Calculated properties

Task: estimate the DFT (r2SCAN) result for Si2TiW (Pmm2, No. 25).
Answer: longest Ti bond length in the first coordination shell 3.067 Å

Q: What does DFT (PBEsol) give for N5Nb2Ta2Ti (C2/m, No. 12) (+3% (010) biaxial strain)?
A: The longest Ti bond length in the first coordination shell is 2.301 Å and the strain along the (010) plane normal is -1.230 %.

Task: estimate the DFT (PBE) result for TiSiO4 (titanium orthosilicate) (P2, No. 3) (+1.2% (001) biaxial strain).
Answer: longest Ti bond length in the first coordination shell 1.832 Å and strain along the (001) plane normal -0.678 %